Simulation summary

Calculations on CoVCl6 [C2] with r2SCAN+U yield a magnetization M of 0.00 μB per atom.

Calculations on SrFe2O4 [Ama2] with r2SCAN+U yield a magnetization M of 0.00 μB per atom.

Calculations on LiCaBi [No. 189] with HSE06 yield a magnetization M of 0.00 μB per atom.

Calculations on ScIr3B2 [No. 189] with PBE yield a magnetization M of 0.00 μB per atom.

Calculations on Cs4PdSn4 [No. 86] with PBE yield a magnetization M of 0.00 μB per atom.

With PBE, we obtain for CaGe2F6 [No. 84] a magnetization M of 0.00 μB per atom.

With r2SCAN+U+rVV10, we obtain for K4MnCl6 [Im-3m] a magnetization M of 0.00 μB per atom.

Calculations on Ta3Ni2C3 [No. 139] with r2SCAN yield a magnetization M of 0.00 μB per atom.

Calculations on niobium tetrafluoride [No. 139] with r2SCAN yield a magnetization M of 0.00 μB per atom.

Calculations on U3Pd3Ga8 [C2/m] with r2SCAN yield a magnetization M of 0.00 μB per atom.

Calculations on Li4Sr [No. 139] with r2SCAN yield a magnetization M of 0.00 μB per atom.

With r2SCAN+U, we obtain for Cs3K2Co2F12 [No. 6] (remark: the magnetic order is undecided) a magnetization M of 0.05 μB per atom.

With r2SCAN, we obtain for Pd2F5 [No. 20] a magnetization M of 0.00 μB per atom.

Calculations on MnVF6 [No. 102] with r2SCAN+U yield a magnetization M of 0.00 μB per atom.

With r2SCAN+U, we obtain for Ni3Mn2O6 [C2] a magnetization M of 0.55 μB per atom.

Calculations on MnB4O6N [No. 119] with r2SCAN yield a magnetization M of 0.33 μB per atom.